Computed values

1. C$_{20}$H$_{32}$CdN$_4$O$_6$S$_2$ in P$\bar{1}$: r²SCAN+rVV10 mean Bader charge (N) -1.13 e, mean Bader charge (H) 0.09 e, mean Bader charge (Cd) 1.27 e, mean Bader charge (C) 0.10 e, mean Bader charge (O) -1.41 e, mean Bader charge (S) 3.41 e
2. Tl$_3$ScU$_2$Se$_6$ in C2/m: r²SCAN+rVV10 nearest neighbours (Sc–Se) 2.75 Å, nearest neighbours (U–Se) 2.92 Å, nearest neighbours (Tl–Se) 3.26 Å
3. La$_3$Au$_7$Ge$_4$ in C2/m: r²SCAN volume 21.0 Å³ per atom
4. Hf$_4$InC$_2$Se in P$\bar{6}$m2: r²SCAN reflectance (450 nm) 43 %, reflectance (550 nm) 47 %, reflectance (633 nm) 47 %, reflectance (650 nm) 48 %
5. LaMgAuAl$_2$ in Imm2: r²SCAN interband ε2 (3 eV) 12, interband ε2 (5 eV) 7.6
6. Ba$_2$Sn$_2$Ge in C2/m: r²SCAN volume 34.3 Å³ per atom
7. HfTiIr$_4$Zn$_2$ in P4/mmm: r²SCAN bulk modulus 239 GPa
8. alpha-silver metavanadate in C2/c: r²SCAN + spin-orbit coupling valence spin splitting 0.00 meV, valence spin splitting coefficient α 0.00 eV Å, conduction spin splitting 0.00 meV, conduction spin splitting coefficient α 0.00 eV Å